Computed values

HSE06 gives the (010) surface of CuIn2Se3Cl (space group Cm) (6.1 Å film) a surface energy of 0.45 J/m².

r²SCAN gives ordered Mg₀.₇₅Zn₀.₂₅Ge₀.₅Si₀.₅O₃ (space group No. 1) a mean electron effective mass of 0.42 electron masses.

r²SCAN predicts that Si_Ga in Ir₃Ga₂Al (space group No. 123) (site fraction 1/8) has a substitution energy of 0.20 eV.

HSE06 gives neutral Sn_Mn in CuMnSnSe₄ (space group No. 74) (28-site supercell) a density of states within about 0.4 eV of the Fermi level of 0.207 states/eV per atom, a spin polarisation near the Fermi level of 31.06 %, a net spin moment of the cell of 11.56 μB and a largest spin moment on one atom of 4.340 μB.

r²SCAN predicts that Ga_Ni in Co₂Pd₃Ni (space group No. 8) (site fraction 1/6) (remark: doubtful: the cells may differ in a second way, such as a distortion that only some of them made, so their differences needn't come from the stated change) has a substitution energy of -1.25 eV.

HSE06 gives neutral V_Al (site 2 of 5) in ZnGa₃Al₁₂ (space group No. 123) (32-site supercell) a density of states within about 0.4 eV of the Fermi level of 0.355 states/eV per atom.

PBEsol+DMFT gives Pb_Al in nickel aluminate (space group No. 141) (site fraction 1/8) a largest lasting moment of a d shell in the paramagnet of 1.934 μB and a largest instantaneous moment of a d shell of 1.954 μB.

LDA gives PdW₁₅ (space group No. 166) (two solute atoms far from each other) a density of states within about 0.4 eV of the Fermi level of 0.596 states/eV per atom.